Simulation summary

1. tetragonal (P42/nmc) HfO2 with Si on 12.5% of the cation sites, with the dopants filling adjacent cation planes in turn, normal to the polar phase's b axis, stress-free, Hf28Si4O64 cell: r2SCAN (remark: the same calculation in r2SCAN+rVV10 missed its lab check) direction-averaged clamped-strain static permittivity 34.8, smallest eigenvalue of the static εr tensor at zero strain change 22.5, second-largest principal static permittivity at constant strain 38.9, maximum principal static dielectric constant, strain-clamped 43.1
2. m-Hf₀.₅Zr₀.₅O₂ (space group P21/c) with substitutional Al at 12.5% and Ce at 6.25% of cation sites plus charge-compensating vacancies at 3.12% of O sites, zero pressure, one Hf₁₃Zr₁₃Al₄Ce₂O₆₂ SQS: LDA direction-averaged clamped-strain static permittivity 19.5, smallest eigenvalue of the static εr tensor at zero strain change 16.5, second-largest principal static permittivity at constant strain 19.4, maximum principal static dielectric constant, strain-clamped 22.4
3. ZrO₂ (polar orthorhombic Pca2₁) doped with In on 6.25% of the cation sublattice and charge-balanced by vacancies on 1.56% of O sites, zero pressure, one Zr₃₀In₂O₆₃ SQS: LDA direction-averaged clamped-strain static permittivity 24.3, ε11^S (static, a = long axis) 20.8, clamped static relative permittivity along b 25.8, ε33^S (static, polar axis c) 26.4
4. Y-doped monoclinic Hf₀.₅Zr₀.₅O₂ (P21/c) with Y on 12.5% of cation sites and charge-compensating vacancies on 3.12% of O sites, εxx = εyy = +2% referred to the polar phase's (111) plane, this phase's own lowest-energy orientation, one SQS realization, Hf₁₄Zr₁₄Y₄O₆₂: r2SCAN (remark: not checked against measurements) direction-averaged clamped-strain static permittivity 19.6, clamped out-of-plane static dielectric constant, long axis tilted ~55° and 2-fold axis ~55° from the film normal, the normal lying within the obtuse angle 20.0, orientationally averaged ε∞ 4.67, smallest eigenvalue of the static εr tensor at zero strain change 16.9, second-largest principal static permittivity at constant strain 20.2, maximum principal static dielectric constant, strain-clamped 21.6
5. polar o-HfO₂ co-doped on the cation sublattice with Lu (12.5%) and Nb (12.5%), zero pressure, one Hf₂₄Lu₄Nb₄O₆₄ SQS: PBEsol direction-averaged clamped-strain static permittivity 24.4, ε11^S (static, a = long axis) 21.8, clamped static relative permittivity along b 27.1, ε33^S (static, polar axis c) 24.2
6. tetragonal HfO₂:Ti (P42/nmc, Ti at 6.25% of cations), εxx = εyy = -2% referred to the polar phase's (001) plane, this phase's own lowest-energy orientation, one SQS realization, Hf₃₀Ti₂O₆₄: PBEsol (remark: the same calculation in r2SCAN+rVV10 missed its lab check; the tetragonal cell is distorted, and is tetragonal only on average) direction-averaged clamped-strain static permittivity 29.6, static relative permittivity perpendicular to the film (constant strain, fourfold axis normal to the film) 19.6, smallest eigenvalue of the static εr tensor at zero strain change 19.5, second-largest principal static permittivity at constant strain 31.5, maximum principal static dielectric constant, strain-clamped 37.7
7. Al-doped monoclinic Hf₀.₅Zr₀.₅O₂ (P21/c) with Al on 6.25% of cation sites and charge-compensating vacancies on 1.56% of O sites, zero pressure, one Hf₁₅Zr₁₅Al₂O₆₃ SQS: LDA direction-averaged clamped-strain static permittivity 18.1, smallest eigenvalue of the static εr tensor at zero strain change 15.1, second-largest principal static permittivity at constant strain 18.6, maximum principal static dielectric constant, strain-clamped 20.4
8. t-phase Hf₀.₅Zr₀.₅O₂ (P42/nmc) with 12.5% Al (cation-site basis) and 3.12% compensating O vacancies (O-site basis), εxx = εyy = -2% referred to the polar phase's (001) plane, this phase's own lowest-energy orientation, one SQS realization, Hf₁₄Zr₁₄Al₄O₆₂: PBEsol (remark: the same calculation in r2SCAN+rVV10 missed its lab check; the tetragonal cell is distorted, and is tetragonal only on average) direction-averaged clamped-strain static permittivity 27.8, static relative permittivity perpendicular to the film (constant strain, fourfold axis normal to the film) 22.5, smallest eigenvalue of the static εr tensor at zero strain change 21.9, second-largest principal static permittivity at constant strain 27.4, maximum principal static dielectric constant, strain-clamped 34.1
9. a (110) superlattice of perovskite SrTiO3 and CaHfO3, 1 and 1 cation planes in turn, stress-free, space group Ccc2, pseudocubic axes a ≤ b, single domain at 0 K and fixed strain: LDA (remark: the same calculation in r2SCAN+rVV10 missed its lab check; the cell is polar, so this may be a frozen ferroelectric's response; omits the quantum motion that keeps real SrTiO3 non-polar) average static dielectric constant 35.0, out-of-plane static dielectric constant 44.4, a-axis static dielectric constant 41.4, total (electronic + ionic) dielectric constant along b 41.4, static dielectric constant along c 22.2
10. monoclinic (P21/c) ZrO2 with Y on 6.25% of the cation sites, Si on 3.12% of the cation sites and compensating vacancies on 1.56% of the O sites, stress-free, one quasi-random Zr29Y2SiO63 cell: PBEsol direction-averaged clamped-strain static permittivity 20.1, smallest eigenvalue of the static εr tensor at zero strain change 17.3, second-largest principal static permittivity at constant strain 20.2, maximum principal static dielectric constant, strain-clamped 22.9
11. t-phase Hf₀.₅Zr₀.₅O₂ (P42/nmc) with 6.25% Sm (cation-site basis) and 1.56% compensating O vacancies (O-site basis), zero pressure, one Hf₁₅Zr₁₅Sm₂O₆₃ SQS: r2SCAN+rVV10 (remark: this method missed its lab check; the tetragonal cell is distorted, and is tetragonal only on average) direction-averaged clamped-strain static permittivity 36.8, smallest eigenvalue of the static εr tensor at zero strain change 22.0, second-largest principal static permittivity at constant strain 40.0, maximum principal static dielectric constant, strain-clamped 48.5
12. Pca2₁ ZrO₂, (011) thin film under -2% biaxial strain: PBEsol (remark: not checked against measurements) direction-averaged clamped-strain static permittivity 25.2, through-thickness static dielectric constant at fixed strain 27.2, orientationally averaged ε∞ 5.53, ε11^S (static, a = long axis) 21.3, clamped static relative permittivity along b 27.7, ε33^S (static, polar axis c) 26.7
13. polar orthorhombic (Pca21) HfO2 with La on 12.5% of the cation sites, Ce on 6.25% of the cation sites and compensating vacancies on 3.12% of the O sites, stress-free, one quasi-random Hf26La4Ce2O62 cell: PBEsol (remark: the polar phase is strongly distorted) direction-averaged clamped-strain static permittivity 26.7, ε11^S (static, a = long axis) 23.8, clamped static relative permittivity along b 27.6, ε33^S (static, polar axis c) 28.8
14. t-phase Hf₀.₅Zr₀.₅O₂ (P42/nmc) with 6.25% Sr (cation-site basis) and 3.12% compensating O vacancies (O-site basis), εxx = εyy = -2% referred to the polar phase's (111) plane, this phase's own lowest-energy orientation, one SQS realization, Hf₁₅Zr₁₅Sr₂O₆₂: PBEsol (remark: the same calculation in r2SCAN+rVV10 missed its lab check; the tetragonal cell is distorted, and is tetragonal only on average) direction-averaged clamped-strain static permittivity 28.7, clamped static out-of-plane κ for a fourfold axis about 55° to the film normal 31.4, smallest eigenvalue of the static εr tensor at zero strain change 27.0, second-largest principal static permittivity at constant strain 27.6, maximum principal static dielectric constant, strain-clamped 31.6
15. Pca2₁ HfO₂ with 6.25% Ce on the cation sites, zero pressure, one Hf₃₀Ce₂O₆₄ SQS: r2SCAN direction-averaged clamped-strain static permittivity 22.9, ε11^S (static, a = long axis) 20.2, clamped static relative permittivity along b 24.8, ε33^S (static, polar axis c) 23.6
16. coherent, periodic multilayer of rock-salt-type SrO and BaO with layers parallel to (110), 1 and 1 cation planes in turn, stress-free, space group P4mm, pseudocubic axes a ≤ b, single domain at 0 K and fixed strain: PBEsol (remark: not checked against measurements; functionals disagree on how polar it is; the cell is polar, so this may be a frozen ferroelectric's response) average static dielectric constant 40.1, out-of-plane static dielectric constant 48.0, a-axis static dielectric constant 48.0, total (electronic + ionic) dielectric constant along b 48.0, static dielectric constant along c 24.2
17. Ta- and N-doped o-ZrO₂ (Pca2₁), Ta on 6.25% of cation sites and N on 3.12% of anion sites, zero pressure, one Zr₃₀Ta₂O₆₂N₂ SQS: HSE06 direction-averaged clamped-strain static permittivity 25.6, ε11^S (static, a = long axis) 21.2, clamped static relative permittivity along b 27.4, ε33^S (static, polar axis c) 28.3
18. monoclinic (P21/c) Hf0.5Zr0.5O2 with Al on 6.25% of the cation sites, Ce on 3.12% of the cation sites and compensating vacancies on 1.56% of the O sites, stress-free, one quasi-random Zr15Hf14Al2CeO63 cell: r2SCAN+rVV10 direction-averaged clamped-strain static permittivity 19.1, smallest eigenvalue of the static εr tensor at zero strain change 16.3, second-largest principal static permittivity at constant strain 20.3, maximum principal static dielectric constant, strain-clamped 20.8
19. m-ZrO₂ (space group P21/c) with substitutional La at 12.5% and Ce at 6.25% of cation sites plus charge-compensating vacancies at 3.12% of O sites, zero pressure, one Zr₂₆La₄Ce₂O₆₂ SQS: r2SCAN direction-averaged clamped-strain static permittivity 22.6, smallest eigenvalue of the static εr tensor at zero strain change 19.6, second-largest principal static permittivity at constant strain 23.1, maximum principal static dielectric constant, strain-clamped 25.2
20. rock-salt MgO, (111) film at +2% biaxial strain, space group R-3m, pseudocubic axes a ≤ b ≤ c, single domain at 0 K and fixed strain: PBEsol (remark: not checked against measurements; r2SCAN+rVV10 misses the rise in permittivity seen in real (Be,Mg)O films) average static dielectric constant 11.3, static relative permittivity along the film normal 11.2, a-axis static dielectric constant 11.3, total (electronic + ionic) dielectric constant along b 11.3, static dielectric constant along c 11.3
21. polar orthorhombic (Pca21) HfO2 with Lu on 6.25% of the cation sites and compensating vacancies on 1.56% of the O sites, stress-free, one quasi-random Hf30Lu2O63 cell: r2SCAN+rVV10 direction-averaged clamped-strain static permittivity 20.7, ε11^S (static, a = long axis) 18.5, clamped static relative permittivity along b 22.1, ε33^S (static, polar axis c) 21.6
22. HfO₂ (polar orthorhombic Pca2₁) doped with Er on 18.8% of the cation sublattice and charge-balanced by vacancies on 4.69% of O sites, zero pressure, one Hf₂₆Er₆O₆₁ SQS: HSE06 (remark: the polar phase is strongly distorted; linear only in small fields) direction-averaged clamped-strain static permittivity 24.1, ε11^S (static, a = long axis) 20.3, clamped static relative permittivity along b 23.3, ε33^S (static, polar axis c) 28.8
23. rutile-phase TiO₂ containing 2 Dy in place of Ti and 1 vacant O site per 8 formula units, Imm2 symmetry, lowest in energy of the configurations tested, zero-stress cell, axes as in ideal rutile (a ≤ b), single domain at constant strain and 0 K: r2SCAN+rVV10 with PBEsol's Born charges and ε∞ (remark: this method missed its lab check; undoped rutile TiO2 comes out much too soft) average static dielectric constant 35.2, a-axis static dielectric constant 30.3, total (electronic + ionic) dielectric constant along b 30.3, static dielectric constant along c 45.2
24. rutile TiO₂–SiO₂ with (001) superlattice ordering, 1 and 3 cation planes in turn, stress-free, space group Cmmm, the ideal rutile cell's axes a ≤ b, single domain at 0 K and fixed strain: PBEsol (remark: the same calculation in r2SCAN+rVV10 missed its lab check; undoped rutile TiO2 comes out much too soft) average static dielectric constant 24.0, out-of-plane static dielectric constant 16.6, a-axis static dielectric constant 27.7, total (electronic + ionic) dielectric constant along b 27.7, static dielectric constant along c 16.6